## antipolar orthorhombic Pbca ZrO2 with a germanium cation fraction of 6.25%, coherent with the (001) plane of the polar phase at -1% biaxial strain, in its own most stable orientation, one SQS supercell (Zr30Ge2O64)
PBEsol results
remark: not checked against measurements
energy above the polar Pca2_1 film: 6.3 meV per formula unit

## monoclinic gallium oxide, point defect Ni_Ga, on Ga bonded to 6 O at 2.00 Å on average, magnetization 0 μB per cell at charge +1 and 1 μB per cell at charge 0
r2SCAN + one-dimensional multiphonon theory with HSE06 coupling results
remark: from an extrapolated curve; other routes probably dominate; such values missed their lab check badly, and real capture can be far faster
electron-capture cross section of the +1 charge state at 300 K, direct multiphonon process: 2.7e-19 cm²